Computed values

Q: What does r²SCAN+rVV10 give for a 180° wall with an (010) wall plane in the polar o-phase (Pca2_1) of ZrO$_2$ (with the tetragonal pattern reversed and the polar layers in register, which is locally Pbca, strained across the polar axis by 0% along a and -1.5% along b) (remark: not checked against measurements)?
A: The computed VBM–CBM gap (of a single domain, on the supercell's k-mesh) is 4.38 eV, the computed VBM–CBM gap (with the walls, on the supercell's k-mesh) is 4.33 eV, the VBM position relative to the single-domain VBM is 0.00 eV and the conduction band edge relative to a single domain's is -0.05 eV.

Q: What does PBEsol on HSE06 geometries give for the $\mathrm{Sn_{Si}}$–$\mathrm{v_{O}}$ center in alpha-quartz silicon(IV) oxide (No. 154) (charge -1, spin 1/2, about C1 symmetry, nucleus: O with 2 Si at 1.61 to 1.63 Å, 3.76 Å from the atom with the most spin)?
A: The a$_{iso}$(¹⁷O) is -54.5 MHz, the oxygen-17 anisotropic hyperfine constant b, defined by A∥ = a + 2b is -8.66 MHz, the ¹⁷O quadrupole coupling constant is -4.49 MHz and the N↑ − N↓ in the atom's Voronoi cell is 0.059 electrons.

Q: What does r²SCAN+rVV10 give for antipolar o-Hf$_{0.5}$Zr$_{0.5}$O$_2$ (Pbca) with 9.38% Ni cation substitution compensated by 4.69% vacancies on the O sublattice (fully relaxed, single Zr$_{15}$Hf$_{14}$Ni$_3$O$_{61}$ SQS) (remark: an electronic state is unsure)?
A: The cell volume per cation is 33.09 Å3 and the total magnetic moment of the cell (spin only, ferromagnetic initialization) is 6 Bohr magnetons.

Task: estimate the scalar-relativistic Hartree-Fock result for a two-atom system of uncharged Sn and I in free space (lowest electronic state found, relative to the separated-atom limit) (remark: not checked against measurements).
Answer: interatomic potential energy U(r) at r = 0.8 Å 775.2 eV, interatomic potential energy U(r) at r = 0.9 Å 496.6 eV, interatomic potential energy U(r) at r = 1 Å 316.3 eV, interatomic potential energy U(r) at r = 1.1 Å 204.2 eV, interatomic potential energy U(r) at r = 1.2 Å 134.7 eV and interatomic potential energy U(r) at r = 1.3 Å 90.71 eV